DFT results

We ran DD-PBE0 on HSE06 geometries on C on Al's site next to Ca on Al's site in alpha-Al2O3 (R-3c) (charge -1, spin 1/2, about C1 symmetry, nucleus: O with 3 Al at 1.78 to 1.85 Å, 2.48 Å from the atom with the most spin) and found that its ¹⁷O isotropic hyperfine coupling constant is -16.0 MHz, its uniaxial hyperfine constant b of the oxygen-17 nucleus (A∥ = a + 2b) is -4.60 MHz, its quadrupolar coupling constant χ of oxygen-17 is 3.83 MHz and its Voronoi atomic spin population ρ is 0.028 electrons.
We ran HSE06 on a defect pair of a lanthanum-for-hafnium substitution and a tungsten-for-hafnium substitution in monoclinic HfO₂ (#14) (charge -2, spin 3/2, about C1 symmetry, nucleus: O with 1 Hf at 2.02 Å, 1 W at 2.03 Å and 1 La at 2.24 Å, 2.03 Å from the atom with the most spin) and found that its ¹⁷O isotropic hyperfine coupling constant is 1.68 MHz, its uniaxial hyperfine constant b of the oxygen-17 nucleus (A∥ = a + 2b) is 1.80 MHz, its quadrupolar coupling constant χ of oxygen-17 is -2.85 MHz, its EFG asymmetry (V_xx − V_yy)/V_zz is 0.60, its Voronoi atomic spin population ρ is 0.105 electrons and its N_s↑ − N_s↓ in the atom's PAW sphere is -0.001 electrons.